Computed values

Compound & Symmetry & Theory & V$_{zz}$(Pt) [×10²¹ V/m²] & (V$_{xx}$ − V$_{yy}$)/V$_{zz}$ at the Pt site \\
\hline
ZnPt$_{2}$Ca & R$\bar{3}$m, #166 & r2SCAN & -30.6 & 0.37 \\